Computed values

## thermal MoSi2 ALD on the Si termination of hexagonal MoSi2(10-11) with MoO2Cl2 in the first half-cycle and SiH2I2 in the second, doses: 10 Pa for 2 s then 100 Pa for 10 s, with 5 s purges
a mean-field microkinetic model on RPBE//rev-vdW-DF2 (worse than guessing on published processes) results
remark: this model missed its lab check; some by-products' volatility is assumed; saturation is unsure, as dense layers rebuild the surface; no growth of MoSi2, with solid SiO2 favoured; that may be false, as this functional puts deposition too far uphill
net per-cycle Mo growth at 400 °C: 0.00 atoms/nm²
net per-cycle Si growth at 400 °C: 0.00 atoms/nm²